DFT results

Crystal, Space group, Case, Theory, Density of states within about 0.4 eV of the Fermi level [states/eV per atom]
Na5Li3, Im-3m, "Hf substituting for Na (next to 8 Na), 1 in 20", r2SCAN meta-GGA, 0.546